First-principles data

According to r2SCAN+U, perovskite RbMnF3 (Pm-3m) has a computed electronic band gap of 4.5 eV.
According to DFT (PBE), Os9Cu (P-6m2, No. 187) has a net magnetization of 0.0 Bohr magnetons per atom.
According to DFT (PBE), Sm3O3I2Cl (Cmme) has a density ρ of 5.33 g/cm³ and an energy above the convex hull of competing phases of 5 meV per atom.
At the DFT (PBE) level, Gd2Co6Ni11 (R-3m, No. 166) shows a volume of 13 Å^3/atom.